Simulation summary

[transition-state theory on RPBE//r2SCAN+rVV10] OH-terminated amorphous SiO₂ (4.1 OH/nm²), reaction O-H* + O-InMe2* → (O)2InMe* + CH4 (later ligand exchange; following O-H* + InMe3 → O-InMe2* + CH4; the grafted In is bonded to one O of the surface), lateral cell area of 1.45 nm² (remark: r2SCAN+rVV10 missed its lab check on barriers; one patch of a glass that a learned potential made): log10 of the rate constant of crossing the barrier in s⁻¹ (100 °C) = 0.4, log10 of the rate constant of crossing the barrier in s⁻¹ (200 °C) = 2.9, log10 of the rate constant of crossing the barrier in s⁻¹ (300 °C) = 4.6, log10 of the rate constant of crossing the barrier in s⁻¹ (400 °C) = 5.8
[ωB97X-D3(BJ)] gaseous nPrNH2⁺, doublet, cation of: propylamine: highest Hirshfeld spin population on one CH2 group = 0.14, Hirshfeld spin population on the NH2 group = 0.69
[r2SCAN+rVV10] fluorinated silicate glass (SiOF) containing 7 at.% F (Si₃₆F₈O₆₈ cell), reaction Si-O + NH3 → Si-NH2 + H-O of one molecule with one Si-O bond, at a typical Si–O–Si linkage of 141°, breaking bond 1.62 Å, target Si bonded to 4 O, leaving O to 2 Si (remark: this method missed its lab check on reaction energies; the glass is a bond-switching model): reaction energy (from the free gas and the empty glass, negative if favourable) = 0.71 eV
[optB88-vdW//rev-vdW-DF2] Al(CH₃)₂(a) + MoF₆(a) → Al(CH₃)₂F(a) + MoF₅(a) on a Mo(111) surface (remark: this method puts whole depositions too far uphill): reaction energy (each species adsorbed separately) = -2.79 eV
[B3LYP-D4/C-PCM] second intermediate in the aqueous cleavage of the Si-Si bond of Si(OSiH3)2(SiH3)-SiH3 (a cluster model of silicon under its native oxide) by OH⁻, 3 further explicit waters, etchant at 1 mol/L, associative path; at this point: with the bond broken and a new group on the center: Si-Si distance (bond to the leaving group) = 4.448 Å
[rev-vdW-DF2//r2SCAN+rVV10] fluorinated m-ZrO₂(-111) with 18.0 F/nm², ligand transfer F* + HI → I* + HF, which hands I to a top Zr atom (originally bonded to 5 F and 3 O), A = 1.33 nm² per surface cell (remark: r2SCAN+rVV10 missed its lab check on barriers; a lower path may exist; the starting site has a lower form; the surface is metastable, as it has a lower form): activation barrier (from the adsorbed state) = 0.99 eV, transition-state energy (relative to the separated reactants) = 0.71 eV, reverse barrier (from the adsorbed products) = 0.36 eV, overall barrier (largest rise from any state to a later one, desorption included) = 0.99 eV
[r2SCAN] an extra Na atom in amorphous AlN, Fermi level at mid-gap (remark: not checked against measurements; a learned potential made the glass): most stable charge state = 1 e
[r2SCAN+rVV10] free-standing (010) slab of monoclinic (P21/c) Hf₀.₅Zr₀.₅O₂ with 7 cation layers, layered order with Hf and Zr each on every other plane, no surface passivation (remark: not checked against measurements; the k-mesh can miss a band edge): ionisation energy (mean of both faces) = 8.23 eV, electron affinity (mean of both faces) = 4.15 eV, calculated band gap (counting any surface states) = 4.08 eV
[r2SCAN] P at the Ir/TaN coincidence phase boundary, (111) plane of Ir against the Ta-terminated (0001) plane of WC-type TaN, substitution at the most open Ir site, coverage one solute per 1.02 nm², 16 and 13 surface cells matched, relative rotation 13.9°, TaN strained 2.7% and 2.7% (remark: not checked against measurements; an idealized interface, with no sites tried inside the TaN): segregation energy from a substitutional site in bulk Ir (negative if bound) = -1.05 eV
[DD-RSH-CAM] cubic Y₂O₃, substitutional arsenic impurity at the oxygen site (As(O)) (remark: the host's gap may be too wide; this method missed its lab check): transition level above valence band (+3/+1) = 3.20 eV, transition level below conduction band (+3/+1) = 3.88 eV, transition level above valence band (+1/-1) = 4.52 eV, transition level below conduction band (+1/-1) = 2.56 eV
[r2SCAN+rVV10] Y-doped polar orthorhombic HfO₂ (Pca2₁) with Y on 12.5% of cation sites and charge-compensating vacancies on 3.12% of O sites, fully relaxed, one Hf₂₈Y₄O₆₂ SQS, lowest unconstrained polarization switching pathway found for 32 f.u.: volume per cation site (at the transition state) = 33.81 Å³, calculated band gap (at the transition state) = 4.49 eV
[scalar-relativistic ωB97M-V] isolated neutral Mo–Ru atom pair, lowest electronic state found, relative to the separated-atom limit (remark: not checked against measurements): interaction energy (1.3 Å apart) = 35.09 eV, interaction energy (1.4 Å apart) = 18.58 eV, interaction energy (1.5 Å apart) = 8.645 eV, interaction energy (1.6 Å apart) = 2.922 eV, interaction energy (1.8 Å apart) = -1.687 eV, interaction energy (2 Å apart) = -2.205 eV
[rev-vdW-DF2 on r2SCAN+rVV10 geometries] Sn single atom on a free-standing 1H-MoS₂ monolayer with a single O-for-S substitution in the top S layer (remark: not checked against measurements; assumes that the spin changes freely): barrier to pass through the sheet from where it lands (from above) = 5.94 eV, barrier to pass through the sheet from where it lands (from below) = 5.72 eV
[r2SCAN+rVV10//rev-vdW-DF2] Rh(PF₃)₄(a) → Rh(PF₃)₃(a) + PF₃(a) on the rhodium (111) surface (remark: this method puts whole depositions too far uphill; a bond is so stretched that an adsorbate may be little more than its pieces; the slab's lower magnetic state isn't used): reaction energy (each species adsorbed separately) = -1.52 eV
[scalar-relativistic Hartree-Fock] an isolated pair of neutral C and Se atoms, lowest electronic state found, relative to the separate atoms (remark: not checked against measurements): interaction energy (0.125 Å apart) = 9691.9 eV, interaction energy (0.15 Å apart) = 6982.2 eV, interaction energy (0.2 Å apart) = 3983.8 eV, interaction energy (0.25 Å apart) = 2522.2 eV, interaction energy (0.3 Å apart) = 1725.6 eV, interaction energy (0.35 Å apart) = 1208.6 eV
[ωB97M-V//ωB97X-D3(BJ)] gas-phase dissociation SnH2(OMe)2⁺ → SnH2(OMe) + OCH3⁺ (rearranged) (remark: not checked against measurements): dissociation energy at 0 K = 1.34 eV